First-principles data

A surface Cu atom (bonded to H and 9 Cu, and to Si of the adsorbate; level with the adsorbate-free surface's top heavy atom; one of 2 alike) beside intact adsorbed SiH2(NEt2)2 on adsorbate-free Cu (111) facet (θ = 0.67 nm⁻²) was studied in RPBE ΔSCF on r²SCAN+rVV10 geometries (remark: its lab check passed, but had no case like this), where its Cu 2p3/2 BE (vs. EF, one-point calibration to experiment) equals 933.27 eV and its ΔBE(Cu 2p3/2) vs. the substrate peak equals 0.46 eV.